Computed values

crystal; symmetry; case; method; remark; ²⁵Mg isotropic hyperfine coupling constant [MHz]; anisotropic ²⁵Mg hyperfine coupling constant b (A∥ = a + 2b) [MHz]
MgO; Fm-3m; N on O's site next to a vacancy of Mg, charge -1, spin 1, about C2v symmetry, nucleus: Mg with 5 O at 2.01 to 2.09 Å and 1 N at 2.24 Å, 2.24 Å from the atom with the most spin; PBEsol on HSE06 geometries; the isotropic part lacks core polarization; -0.87; -0.83